First-principles data

tetragonal LaNbRu intermetallic [#129] by r²SCAN → mean Bader basin volume V_Bader of La 25.2 Å^3, mean Bader basin volume V_Bader of Nb 16.6 Å^3, mean Bader basin volume V_Bader of Ru 27.5 Å^3
ScMg5 [Cmmm] by r²SCAN → mean Bader basin volume V_Bader of Sc 18.3 Å^3, mean Bader basin volume V_Bader of Mg 23.6 Å^3